DFT results

Fe (I4/mmm) (-1% biaxial strain in the (001) plane) was studied in DFT-PBE, where its lattice strain Δd/d0 of the (001) planes equals 0.803 %.
Within DFT-PBEsol, neodymium cuprate (I4/mmm) (+1.5% (001) biaxial strain) is found to have a lattice strain Δd/d0 of the (001) planes of -0.864 %.
Within DFT-PBEsol, Fe2Co3Ni3 (P4mm) (-1.5% (001) biaxial strain) is found to have a lattice strain Δd/d0 of the (001) planes of 1.823 %.
iron(II) sulfide (P4/nmm) (+0.8% (001) biaxial strain) was studied in PBE+D3(BJ), where its lattice strain Δd/d0 of the (001) planes equals -1.059 %.
CdHg3Br8 (P-42m) (-1% (001) biaxial strain) was studied in PBE+D3(BJ), where its lattice strain Δd/d0 of the (001) planes equals 1.587 %.
Within DFT-PBE, Y2Sc2InN5 (I4/mmm) (+1% biaxial strain in the (001) plane) is found to have a lattice strain Δd/d0 of the (001) planes of -0.604 %.
Within DFT-PBE, BaRhAgAs2 (I-4m2) (-3% (001) biaxial strain) is found to have a lattice strain Δd/d0 of the (001) planes of 5.321 %.
Within DFT-PBE, Sr2TiNbO6 (P4/mmm) (-2% (001) biaxial strain) is found to have a lattice strain Δd/d0 of the (001) planes of 1.214 %.
Within DFT-PBE, MgTi11Si8 (P4/m) (-1.6% (001) biaxial strain) is found to have a lattice strain Δd/d0 of the (001) planes of 1.730 %.
BaSrF4 (P4/nmm) (-0.5% (001) biaxial strain) was studied in DFT-PBEsol, where its lattice strain Δd/d0 of the (001) planes equals 0.416 %.
SrMnSbF (P4/nmm) (+1.5% biaxial strain in the (001) plane) was studied in DFT-r2SCAN, where its lattice strain Δd/d0 of the (001) planes equals -1.703 %.
Zr3TiN4 (P4/mmm) (+1.5% biaxial strain in the (001) plane) was studied in DFT-PBE, where its lattice strain Δd/d0 of the (001) planes equals -0.735 %.
Within DFT-PBEsol, Zn4ZrSb2As2 (P4/mmm) (-1.5% (001) biaxial strain) is found to have a lattice strain Δd/d0 of the (001) planes of 0.867 %.
NaAlSi (P4/nmm) (+2.25% (001) biaxial strain) was studied in DFT-PBEsol, where its lattice strain Δd/d0 of the (001) planes equals -1.347 %.
Within DFT-PBE, Sc3P2 (P4/m) (-0.5% (001) biaxial strain) is found to have a lattice strain Δd/d0 of the (001) planes of 0.366 %.
Within DFT-PBEsol, magnesium niobate (P42/mnm) (-1% (001) biaxial strain) is found to have a lattice strain Δd/d0 of the (001) planes of 0.677 %.
Within DFT-PBEsol, Pt5InP (P4/mmm) (-0.75% (001) biaxial strain) is found to have a lattice strain Δd/d0 of the (001) planes of 0.705 %.
Within DFT-PBEsol, CdGa2GeN4 (I-4) (-0.75% (001) biaxial strain) is found to have a lattice strain Δd/d0 of the (001) planes of 0.839 %.
Within DFT-PBEsol, tetragonal perovskite strontium zirconate (-2.4% (001) biaxial strain) is found to have a lattice strain Δd/d0 of the (001) planes of 1.351 %.
Within DFT-PBE, ZrTi3O8 (P-4m2) (+2.4% (001) biaxial strain) is found to have a lattice strain Δd/d0 of the (001) planes of -2.925 %.
HfTiVN3 (I4mm) (+2.4% (001) biaxial strain) was studied in DFT-PBEsol, where its lattice strain Δd/d0 of the (001) planes equals -1.065 %.
CoCuAl3 (I4mm) (-2% (001) biaxial strain) was studied in DFT-PBEsol, where its lattice strain Δd/d0 of the (001) planes equals 3.379 %.
tetragonal pentatantalum trisilicide (+0.8% (001) biaxial strain) was studied in DFT-r2SCAN, where its lattice strain Δd/d0 of the (001) planes equals -0.564 %.
Fe2NiB (I-4) (+0.5% (001) biaxial strain) was studied in DFT-PBEsol, where its lattice strain Δd/d0 of the (001) planes equals -0.336 %.
Within DFT (LDA), In6AlP7 (I-4m2) (+4.5% (001) biaxial strain) is found to have a lattice strain Δd/d0 of the (001) planes of -5.357 %.
Sr2TiRuO6 (P4/mbm) (-1% (001) biaxial strain) was studied in DFT-PBE, where its lattice strain Δd/d0 of the (001) planes equals 0.742 %.
Fe3Pt2Co3 (P-4m2) (+1% biaxial strain in the (001) plane) was studied in DFT-PBE, where its lattice strain Δd/d0 of the (001) planes equals -1.221 %.
Within DFT-PBEsol, In5PAs4 (I-4) (-2% biaxial strain in the (001) plane) is found to have a lattice strain Δd/d0 of the (001) planes of 2.212 %.
BaSr2Sn3O9 (P4/mmm) (-1.5% (001) biaxial strain) was studied in DFT-PBEsol, where its lattice strain Δd/d0 of the (001) planes equals 0.871 %.
MgZnO2 (P-4m2) (-1.2% biaxial strain in the (001) plane) was studied in DFT-PBE, where its lattice strain Δd/d0 of the (001) planes equals 1.766 %.
Within DFT-PBE, L10 iron platinum (-1.6% (001) biaxial strain) is found to have a lattice strain Δd/d0 of the (001) planes of 1.505 %.
Within DFT-PBE, Pb4SnSe5 (I4/mmm) (+2% (001) biaxial strain) is found to have a lattice strain Δd/d0 of the (001) planes of -0.409 %.